Computed values

Formula & Space group & Theory & Magnetization M [μB/atom] \\
\hline
NaMnGeF7 & Pnn2 & r2SCAN & 0.00 \\
MnFePd$_2$Pt & I4$_1$/amd & r2SCAN & 0.00 \\